Computed values

According to DFT (r2SCAN), Co3YB4O12 in R32, rhombohedral has a net magnetization of 0.00 Bohr magnetons per atom.
At the DFT (PBE) level, NiCoBi2O6 in P4mm, tetragonal shows a net magnetization of 0.15 Bohr magnetons per atom.
According to r2SCAN+rVV10, CoTa in P-6m2, hexagonal has a net magnetization of 0.68 Bohr magnetons per atom.
According to DFT (PBEsol), L11 PtCo in R-3m, rhombohedral (spins ferromagnetic) has a net magnetization of 1.06 Bohr magnetons per atom. In experiments on PtCo (L1_0, P4/mmm), the saturation moment per atom is 0.95 μB (sample only partially ordered, neutron diffraction).
At the DFT (PBE) level, a sheet of NiI2 shows a net magnetization of 0.67 Bohr magnetons per atom.
At the DFT (r2SCAN) level, InSbNi2O6 in R3, rhombohedral (-2% biaxial strain in the (0001) plane) shows a net magnetization of 0.00 Bohr magnetons per atom.
According to DFT (PBE), KLaRu2O6 in P4/mmm (+1.2% uniaxial strain along [001]) (remark: doubtful) has a net magnetization of 0.18 Bohr magnetons per atom.
According to DFT (PBEsol), VNiLa2O6 in P4/mmm, tetragonal (remark: doubtful) has a net magnetization of 0.13 Bohr magnetons per atom.